Relaxed structures from a DFT study of interstitial He at the Lomer edge dislocation in Ge (Fd-3m)

They can include metastable forms and reference structures, such as a clean host or a free molecule. Learned potentials proposed many of the starting structures, and made any amorphous part.

The defect in the dipole's cell (Ge560He), relaxed in r2SCAN:
561
Lattice="19.962 -20.1924 -2.0262 19.9653 20.1924 1.9898 0 0 16.0607" pbc="T T T"
Ge 20.047 -18.035 -0.018
Ge 22.151 -16.591 -0.021
Ge 18.17 -16.548 -0.017
Ge 20.487 -12.271 -0.019
Ge 24.499 -12.272 -0.024
Ge 16.585 -12.21 -0.014
Ge 12.657 -12.085 -0.012
Ge 10.644 -10.762 -0.01
Ge 14.661 -10.763 -0.013
Ge 18.558 -10.792 -0.016
Ge 22.497 -10.821 -0.023
Ge 26.568 -10.849 -0.027
Ge 8.647 -6.773 -0.008
Ge 12.641 -6.771 -0.011
Ge 16.516 -6.608 -0.014
Ge 20.39 -6.491 -0.019
Ge 24.423 -6.45 -0.023
Ge 28.561 -6.335 0.016
Ge 32.668 -6.308 -0.026
Ge 10.643 -5.474 -0.009
Ge 6.783 -5.265 -0.007
Ge 14.505 -5.264 -0.012
Ge 18.351 -5.056 -0.017
Ge 22.329 -5.033 -0.02
Ge 26.392 -4.955 -0.019
Ge 34.824 -4.957 -0.031
Ge 30.623 -4.775 -0.016
Ge 9.398 -1.311 -0.009
Ge 11.89 -1.311 -0.01
Ge 5.636 -0.822 -0.004
Ge 15.65 -0.82 -0.015
Ge 1.606 -0.746 -0.002
Ge 19.682 -0.745 -0.017
Ge 23.718 -0.687 -0.017
Ge 37.495 -0.691 -0.035
Ge 27.822 -0.541 -0.02
Ge 33.394 -0.548 -0.029
Ge 19.684 -19.444 1.99
Ge 22.332 -15.158 1.987
Ge 18.354 -15.131 1.991
Ge 20.392 -13.698 1.988
Ge 24.423 -13.74 1.984
Ge 16.517 -13.581 1.994
Ge 10.645 -9.426 1.998
Ge 14.661 -9.423 1.994
Ge 18.558 -9.398 1.992
Ge 22.497 -9.369 1.986
Ge 26.564 -9.352 1.986
Ge 30.614 -9.343 1.984
Ge 8.631 -8.103 2
Ge 12.656 -8.102 1.996
Ge 16.585 -7.979 1.994
Ge 20.486 -7.919 1.989
Ge 24.498 -7.92 1.984
Ge 28.583 -7.849 2.004
Ge 10.644 -4.173 1.998
Ge 6.87 -3.904 2
Ge 14.419 -3.903 1.996
Ge 18.169 -3.639 1.99
Ge 22.151 -3.599 1.987
Ge 26.263 -3.492 1.984
Ge 34.953 -3.493 1.977
Ge 30.616 -3.236 1.982
Ge 8.872 -2.598 1.999
Ge 12.416 -2.6 1.998
Ge 5.192 -2.219 2.003
Ge 16.095 -2.218 1.992
Ge 20.045 -2.153 1.99
Ge 24.065 -2.108 1.988
Ge 37.15 -2.11 1.973
Ge 28.236 -1.968 1.981
Ge 32.983 -1.967 1.977
Ge 8.274 1.971 2.001
Ge 13.015 1.971 1.995
Ge 4.105 2.112 2.006
Ge 17.184 2.113 1.991
Ge 21.204 2.159 1.989
Ge 25.154 2.224 1.987
Ge 36.062 2.223 1.975
Ge 28.838 2.607 1.981
Ge 32.381 2.602 1.98
Ge 10.643 3.239 1.998
Ge 6.302 3.495 2.001
Ge 14.985 3.495 1.995
Ge 19.099 3.603 1.991
Ge 23.081 3.645 1.988
Ge 26.833 3.908 1.982
Ge 34.383 3.907 1.978
Ge 30.611 4.179 1.981
Ge 8.62 7.826 2
Ge 12.672 7.826 1.997
Ge 16.754 7.921 1.993
Ge 20.767 7.922 1.989
Ge 24.668 7.982 1.984
Ge 28.598 8.105 1.982
Ge 10.646 9.333 1.997
Ge 14.685 9.344 1.995
Ge 18.756 9.371 1.992
Ge 22.696 9.401 1.986
Ge 26.593 9.427 1.983
Ge 24.738 13.584 1.984
Ge 16.834 13.74 1.994
Ge 20.863 13.701 1.989
Ge 22.901 15.135 1.987
Ge 18.923 15.159 1.991
Ge 20.046 -18.036 3.997
Ge 22.151 -16.592 3.994
Ge 18.17 -16.549 3.998
Ge 20.487 -12.271 3.997
Ge 24.497 -12.275 3.993
Ge 16.585 -12.21 4.001
Ge 12.658 -12.085 4.003
Ge 26.565 -10.854 3.992
Ge 10.644 -10.762 4.005
Ge 14.661 -10.763 4.002
Ge 18.557 -10.793 4
Ge 22.496 -10.822 3.993
Ge 8.647 -6.773 4.007
Ge 12.641 -6.771 4.004
Ge 16.517 -6.608 4.001
Ge 20.392 -6.491 3.996
Ge 24.425 -6.453 3.992
Ge 28.557 -6.308 3.993
Ge 32.661 -6.308 3.986
Ge 10.643 -5.474 4.006
Ge 6.783 -5.265 4.008
Ge 14.505 -5.265 4.003
Ge 18.353 -5.056 3.998
Ge 22.333 -5.034 3.994
Ge 26.397 -4.956 3.99
Ge 34.819 -4.956 3.984
Ge 30.609 -4.775 3.987
Ge 9.398 -1.311 4.006
Ge 11.89 -1.311 4.005
Ge 5.636 -0.822 4.011
Ge 15.651 -0.821 4
Ge 1.605 -0.746 4.013
Ge 19.684 -0.745 3.998
Ge 23.724 -0.691 3.995
Ge 37.493 -0.691 3.98
Ge 27.83 -0.553 3.989
Ge 33.391 -0.551 3.984
Ge 7.864 0.555 4.009
Ge 13.423 0.556 4.002
Ge 3.761 0.694 4.013
Ge 17.527 0.696 3.998
Ge 21.567 0.75 3.995
Ge 25.6 0.824 3.993
Ge 35.619 0.826 3.982
Ge 29.362 1.314 3.987
Ge 31.855 1.314 3.987
Ge 10.645 4.775 4.006
Ge 6.435 4.957 4.009
Ge 14.856 4.957 4.002
Ge 18.92 5.037 3.998
Ge 22.899 5.061 3.995
Ge 26.748 5.269 3.99
Ge 34.471 5.268 3.985
Ge 30.611 5.479 3.988
Ge 8.593 6.306 4.007
Ge 12.697 6.306 4.004
Ge 16.827 6.454 4.001
Ge 20.86 6.495 3.997
Ge 24.736 6.612 3.992
Ge 28.612 6.775 3.99
Ge 32.607 6.777 3.986
Ge 14.687 10.847 4.004
Ge 18.757 10.823 4
Ge 22.696 10.796 3.993
Ge 26.593 10.767 3.991
Ge 24.669 12.213 3.992
Ge 16.755 12.273 4.001
Ge 20.767 12.274 3.996
Ge 12.675 12.363 4.006
Ge 19.103 16.594 3.999
Ge 23.085 16.552 3.995
Ge 21.207 18.038 3.996
Ge 19.684 -19.444 6.005
Ge 22.331 -15.159 6.002
Ge 18.353 -15.132 6.006
Ge 20.392 -13.699 6.003
Ge 24.421 -13.742 5.999
Ge 16.516 -13.581 6.009
Ge 10.645 -9.426 6.013
Ge 14.661 -9.423 6.01
Ge 18.558 -9.398 6.007
Ge 22.497 -9.369 6.001
Ge 26.568 -9.345 5.997
Ge 30.609 -9.337 5.995
Ge 8.631 -8.103 6.015
Ge 12.656 -8.102 6.011
Ge 16.586 -7.978 6.009
Ge 20.486 -7.919 6.004
Ge 24.498 -7.92 5.999
Ge 28.582 -7.828 5.996
Ge 10.644 -4.173 6.013
Ge 6.87 -3.904 6.015
Ge 14.419 -3.903 6.011
Ge 18.17 -3.639 6.005
Ge 22.153 -3.599 6.002
Ge 26.268 -3.493 5.997
Ge 34.951 -3.493 5.991
Ge 30.609 -3.238 5.994
Ge 8.872 -2.598 6.014
Ge 12.416 -2.6 6.013
Ge 5.192 -2.219 6.019
Ge 16.096 -2.218 6.007
Ge 20.046 -2.154 6.005
Ge 24.067 -2.11 6.002
Ge 37.149 -2.11 5.987
Ge 28.237 -1.968 5.998
Ge 32.98 -1.968 5.991
Ge 8.274 1.97 6.016
Ge 13.015 1.971 6.01
Ge 4.105 2.112 6.021
Ge 17.185 2.113 6.006
Ge 21.205 2.158 6.002
Ge 25.157 2.222 6
Ge 36.062 2.223 5.99
Ge 28.837 2.603 5.995
Ge 32.382 2.602 5.995
Ge 10.644 3.238 6.013
Ge 6.302 3.494 6.016
Ge 14.986 3.494 6.01
Ge 19.1 3.603 6.006
Ge 23.083 3.643 6.003
Ge 26.834 3.907 5.997
Ge 34.383 3.907 5.993
Ge 30.61 4.177 5.995
Ge 8.62 7.824 6.015
Ge 12.674 7.823 6.013
Ge 16.755 7.92 6.009
Ge 20.767 7.922 6.004
Ge 24.668 7.983 5.999
Ge 28.598 8.106 5.997
Ge 10.648 9.329 6.016
Ge 14.685 9.343 6.011
Ge 18.756 9.371 6.007
Ge 22.695 9.401 6.001
Ge 26.593 9.428 5.999
Ge 24.737 13.584 5.999
Ge 16.83 13.74 6.009
Ge 20.862 13.701 6.005
Ge 22.9 15.135 6.002
Ge 18.921 15.159 6.006
Ge 20.046 -18.036 8.012
Ge 22.151 -16.592 8.01
Ge 18.17 -16.549 8.013
Ge 20.487 -12.272 8.012
Ge 24.497 -12.275 8.005
Ge 16.585 -12.21 8.017
Ge 12.657 -12.086 8.018
Ge 26.565 -10.854 8.002
Ge 10.644 -10.762 8.021
Ge 14.661 -10.763 8.017
Ge 18.557 -10.793 8.015
Ge 22.496 -10.822 8.008
Ge 8.647 -6.773 8.023
Ge 12.641 -6.771 8.019
Ge 16.517 -6.608 8.017
Ge 20.392 -6.491 8.011
Ge 24.425 -6.452 8.006
Ge 28.557 -6.308 7.999
Ge 32.661 -6.308 8
Ge 10.643 -5.474 8.021
Ge 6.783 -5.265 8.023
Ge 14.505 -5.264 8.018
Ge 18.353 -5.056 8.013
Ge 22.332 -5.033 8.01
Ge 26.397 -4.956 8.005
Ge 34.819 -4.957 7.998
Ge 30.609 -4.774 8.001
Ge 9.398 -1.311 8.021
Ge 11.89 -1.311 8.02
Ge 5.636 -0.822 8.027
Ge 15.651 -0.821 8.015
Ge 1.605 -0.746 8.028
Ge 19.684 -0.746 8.012
Ge 23.723 -0.691 8.008
Ge 37.493 -0.691 7.995
Ge 27.83 -0.553 8.006
Ge 33.391 -0.55 7.997
Ge 7.864 0.555 8.024
Ge 13.423 0.555 8.017
Ge 3.761 0.694 8.028
Ge 17.527 0.696 8.013
Ge 21.566 0.75 8.009
Ge 25.6 0.824 8.008
Ge 35.619 0.826 7.996
Ge 29.363 1.314 8.002
Ge 31.855 1.315 8.002
Ge 10.645 4.773 8.021
Ge 6.434 4.956 8.024
Ge 14.857 4.956 8.017
Ge 18.92 5.036 8.013
Ge 22.899 5.061 8.009
Ge 26.748 5.269 8.004
Ge 34.47 5.268 8
Ge 30.611 5.479 8.001
Ge 8.593 6.305 8.022
Ge 12.698 6.304 8.019
Ge 16.828 6.453 8.016
Ge 20.86 6.495 8.012
Ge 24.736 6.612 8.006
Ge 28.612 6.775 8.004
Ge 32.607 6.777 8
Ge 14.686 10.848 8.018
Ge 18.757 10.823 8.015
Ge 22.696 10.795 8.008
Ge 26.593 10.767 8.006
Ge 24.668 12.214 8.007
Ge 16.755 12.273 8.016
Ge 20.766 12.274 8.011
Ge 12.672 12.365 8.019
Ge 19.102 16.593 8.014
Ge 23.084 16.552 8.01
Ge 21.207 18.038 8.011
Ge 19.684 -19.444 10.02
Ge 22.332 -15.158 10.018
Ge 18.353 -15.132 10.021
Ge 20.392 -13.699 10.019
Ge 24.423 -13.74 10.014
Ge 16.516 -13.581 10.024
Ge 10.645 -9.426 10.028
Ge 14.661 -9.423 10.025
Ge 18.558 -9.398 10.022
Ge 22.497 -9.369 10.015
Ge 26.563 -9.352 10.008
Ge 30.614 -9.343 10.005
Ge 8.631 -8.103 10.03
Ge 12.656 -8.101 10.026
Ge 16.585 -7.979 10.024
Ge 20.486 -7.919 10.019
Ge 24.498 -7.92 10.013
Ge 28.582 -7.849 9.988
Ge 10.644 -4.173 10.028
Ge 6.87 -3.904 10.03
Ge 14.419 -3.903 10.026
Ge 18.169 -3.639 10.02
Ge 22.151 -3.598 10.017
Ge 26.261 -3.491 10.01
Ge 34.953 -3.493 10.006
Ge 30.615 -3.235 10.005
Ge 8.872 -2.598 10.029
Ge 12.416 -2.6 10.028
Ge 5.192 -2.219 10.034
Ge 16.095 -2.218 10.023
Ge 20.045 -2.153 10.02
Ge 24.064 -2.107 10.015
Ge 37.15 -2.11 10.002
Ge 28.234 -1.968 10.015
Ge 32.982 -1.966 10.004
Ge 8.274 1.97 10.032
Ge 13.015 1.97 10.025
Ge 4.104 2.112 10.036
Ge 17.185 2.113 10.021
Ge 21.204 2.159 10.017
Ge 25.154 2.224 10.013
Ge 36.062 2.223 10.004
Ge 28.838 2.607 10.008
Ge 32.381 2.602 10.01
Ge 10.643 3.238 10.029
Ge 6.302 3.495 10.032
Ge 14.986 3.494 10.025
Ge 19.099 3.603 10.021
Ge 23.081 3.645 10.017
Ge 26.833 3.908 10.011
Ge 34.383 3.907 10.008
Ge 30.611 4.179 10.009
Ge 8.62 7.824 10.029
Ge 12.674 7.823 10.026
Ge 16.755 7.92 10.023
Ge 20.767 7.922 10.019
Ge 24.668 7.982 10.014
Ge 28.598 8.105 10.012
Ge 10.648 9.329 10.025
Ge 14.685 9.343 10.025
Ge 18.756 9.371 10.022
Ge 22.696 9.401 10.016
Ge 26.593 9.427 10.014
Ge 24.737 13.584 10.014
Ge 16.831 13.74 10.024
Ge 20.862 13.701 10.02
Ge 22.9 15.135 10.017
Ge 18.921 15.159 10.021
Ge 20.047 -18.035 12.028
Ge 22.151 -16.591 12.025
Ge 18.17 -16.549 12.028
Ge 20.487 -12.271 12.027
Ge 24.498 -12.272 12.022
Ge 16.585 -12.21 12.032
Ge 12.657 -12.086 12.034
Ge 10.644 -10.762 12.036
Ge 14.661 -10.763 12.032
Ge 18.558 -10.792 12.03
Ge 22.497 -10.821 12.024
Ge 26.567 -10.849 12.021
Ge 8.647 -6.773 12.038
Ge 12.641 -6.771 12.034
Ge 16.516 -6.608 12.032
Ge 20.39 -6.491 12.026
Ge 24.423 -6.45 12.02
Ge 28.561 -6.334 11.974
Ge 32.668 -6.309 12.012
Ge 10.643 -5.474 12.036
Ge 6.783 -5.265 12.038
Ge 14.505 -5.264 12.034
Ge 18.351 -5.056 12.029
Ge 22.33 -5.033 12.025
Ge 26.391 -4.954 12.013
Ge 34.823 -4.957 12.013
Ge 30.624 -4.775 12.003
Ge 9.398 -1.311 12.036
Ge 11.89 -1.311 12.036
Ge 5.636 -0.822 12.042
Ge 15.65 -0.82 12.03
Ge 1.605 -0.746 12.043
Ge 19.681 -0.745 12.027
Ge 23.718 -0.687 12.021
Ge 37.494 -0.691 12.01
Ge 27.822 -0.541 12.016
Ge 33.393 -0.549 12.011
Ge 7.864 0.555 12.039
Ge 13.422 0.556 12.032
Ge 3.761 0.694 12.043
Ge 17.525 0.696 12.028
Ge 21.563 0.752 12.024
Ge 25.594 0.83 12.022
Ge 35.62 0.826 12.011
Ge 29.362 1.319 12.015
Ge 31.855 1.314 12.017
Ge 10.645 4.774 12.036
Ge 6.434 4.957 12.04
Ge 14.856 4.957 12.032
Ge 18.92 5.037 12.028
Ge 22.899 5.061 12.025
Ge 26.747 5.269 12.02
Ge 34.47 5.268 12.016
Ge 30.611 5.478 12.017
Ge 8.593 6.306 12.037
Ge 12.697 6.306 12.034
Ge 16.828 6.454 12.031
Ge 20.86 6.495 12.027
Ge 24.736 6.612 12.021
Ge 28.612 6.775 12.02
Ge 32.607 6.777 12.016
Ge 14.688 10.847 12.032
Ge 18.757 10.823 12.03
Ge 22.696 10.795 12.023
Ge 26.593 10.767 12.021
Ge 24.669 12.213 12.022
Ge 16.755 12.273 12.031
Ge 20.767 12.274 12.026
Ge 12.675 12.363 12.032
Ge 19.103 16.593 12.029
Ge 23.085 16.552 12.026
Ge 21.207 18.038 12.026
Ge 19.684 -19.443 14.036
Ge 22.333 -15.157 14.033
Ge 18.354 -15.132 14.036
Ge 20.392 -13.698 14.034
Ge 24.423 -13.739 14.029
Ge 16.516 -13.581 14.039
Ge 10.645 -9.426 14.043
Ge 14.661 -9.424 14.04
Ge 18.558 -9.398 14.038
Ge 22.499 -9.367 14.031
Ge 26.572 -9.343 14.027
Ge 30.607 -9.336 14.024
Ge 8.631 -8.103 14.045
Ge 12.656 -8.102 14.042
Ge 16.585 -7.979 14.039
Ge 20.486 -7.919 14.034
Ge 24.501 -7.918 14.029
Ge 28.584 -7.826 14.025
He 28.513 -4.767 14.025
Ge 10.643 -4.173 14.044
Ge 6.87 -3.904 14.046
Ge 14.418 -3.903 14.041
Ge 18.165 -3.639 14.036
Ge 22.141 -3.599 14.032
Ge 26.232 -3.466 14.027
Ge 34.96 -3.495 14.022
Ge 30.652 -3.216 14.024
Ge 8.871 -2.598 14.044
Ge 12.415 -2.6 14.043
Ge 5.193 -2.219 14.049
Ge 16.093 -2.217 14.038
Ge 20.039 -2.152 14.035
Ge 24.045 -2.099 14.032
Ge 37.153 -2.109 14.018
Ge 32.999 -1.961 14.022
Ge 28.221 -1.939 14.028
Ge 8.274 1.971 14.047
Ge 13.015 1.971 14.04
Ge 17.184 2.113 14.036
Ge 21.204 2.159 14.033
Ge 25.154 2.224 14.031
Ge 36.062 2.223 14.02
Ge 28.837 2.605 14.025
Ge 32.381 2.601 14.025
Ge 10.643 3.239 14.044
Ge 6.302 3.495 14.047
Ge 14.985 3.495 14.04
Ge 19.098 3.603 14.036
Ge 23.081 3.645 14.033
Ge 26.833 3.908 14.027
Ge 34.383 3.907 14.023
Ge 30.61 4.177 14.025
Ge 8.62 7.826 14.044
Ge 12.673 7.826 14.042
Ge 16.755 7.921 14.039
Ge 20.767 7.922 14.034
Ge 24.668 7.982 14.029
Ge 28.598 8.105 14.027
Ge 10.646 9.333 14.044
Ge 14.685 9.344 14.041
Ge 18.756 9.371 14.037
Ge 22.696 9.401 14.031
Ge 26.593 9.427 14.029
Ge 24.738 13.584 14.03
Ge 16.834 13.74 14.039
Ge 20.863 13.701 14.035
Ge 22.901 15.135 14.033
Ge 18.923 15.159 14.036
Ge 4.105 2.112 14.051
Ge 13.422 0.556 16.048
Ge 17.525 0.696 16.044
Ge 21.563 0.752 16.042
Ge 25.595 0.829 16.04
Ge 35.62 0.827 16.028
Ge 29.362 1.319 16.035
Ge 31.855 1.314 16.033
Ge 14.855 4.958 16.048
Ge 18.92 5.037 16.043
Ge 22.899 5.061 16.04
Ge 26.747 5.269 16.035
Ge 34.47 5.268 16.031
Ge 30.611 5.478 16.033
Ge 12.696 6.307 16.05
Ge 16.828 6.454 16.047
Ge 20.86 6.495 16.042
Ge 24.735 6.612 16.037
Ge 28.612 6.775 16.035
Ge 32.607 6.777 16.031
Ge 14.685 10.85 16.048
Ge 18.757 10.823 16.045
Ge 22.696 10.795 16.039
Ge 26.593 10.767 16.037
Ge 24.669 12.213 16.037
Ge 16.755 12.273 16.046
Ge 20.767 12.274 16.042
Ge 12.671 12.367 16.05
Ge 19.105 16.593 16.044
Ge 23.085 16.552 16.041
Ge 21.209 18.038 16.041
Ge 7.864 0.555 16.055
Ge 3.761 0.694 16.059
Ge 10.645 4.775 16.051
Ge 6.435 4.958 16.055
Ge 8.593 6.308 16.052
